When Ge substituting for As in a sheet of AsP (1 in 24) is calculated with r2SCAN+D3(BJ), the work function is 5.34 eV. We ran r2SCAN+rVV10 on ordered ScSe0.5S0.5(11-20) (R3m) (5.5 Å film) and found that its work function is 3.30 eV. When ordered CdS0.25Se0.75(010) (C2/m) (9.8 Å film) is calculated with r2SCAN, the work function is 5.05 eV. We ran rVV10 on a two-dimensional (2D) nanosheet of Nb2AgF12 (P-1) (1 layer) and found that its work function is 8.68 eV. We ran SCAN+rVV10 on the (100) surface of MoFeRhNi (I-4m2) (9.1 Å film) (remark: doubtful) and found that its work function is 4.69 eV. When the (10-10) surface of Nb2Co3Sn (P63/mmc) (12.9 Å film) is calculated with LDA, the work function is 4.05 eV. When a (101) surface slab of CrAl4 (about 12 Å thick ({215} on the underlying tetragonal axes), with Au for the outermost Al) is calculated with vdW-DF, the work function is 4.41 eV. When the (110) surface of Pt3Ni (Pmmm) (4.4 Å film) is calculated with LDA, the work function is 5.71 eV. We ran HSE12s on MgSc3Fe2(110) (P4/mmm) (11.0 Å film) (remark: doubtful) and found that its work function is 3.39 eV. We ran PBEsol+SOC on LaFeSi2(001) (Cmcm) (4.0 Å film) and found that its work function is 3.68 eV. When a (100) surface slab of HfPt2Cu (about 8 Å thick ({110} on the underlying tetragonal axes)) is calculated with PBEsol, the work function is 4.69 eV. We ran vdW-DF2 on Fe5Co(11-20) (P-3m1) (7.9 Å film) and found that its work function is 5.18 eV. When the (100) surface of NbAu (Cmme) (5.4 Å film) is calculated with r2SCAN, the work function is 4.23 eV. We ran SG4 on Nb2IrCo3(10-10) (P63/mmc) (4.1 Å film) and found that its work function is 3.97 eV. We ran r2SCAN+D3(BJ)-ATM+SOC on BaIr2As2(100) (I4/mmm) (8.1 Å film) and found that its work function is 3.55 eV. We ran HISS+SOC on TaWMo(110) (I4mm) (13.5 Å film) and found that its work function is 4.80 eV.